Calculated properties

1. amorphous InGaZnO4 generated with a cooling rate of 3 K/ps, O atom (bonded to 1 In, 1 Ga and 1 Zn at 1.89 to 2.07 Å), pristine structure from quench run 5: LAK on r²SCAN geometries (remark: such values missed their lab check; a learned potential made the glass) oxygen-17 quadrupolar coupling C_Q 4.33 MHz